Computed values

At the GGA-PBEsol level, Ag5Pt3 (P4/mmm) shows an energy of formation of 0.01 eV/atom.
At the SevenNet-0 (machine-learned potential) level, Co2Fe2Mn (Fmm2) (remark: doubtful: it relaxed to a cell whose proportions differ from the given one's by over 8%) shows an energy of formation of -0.07 eV/atom.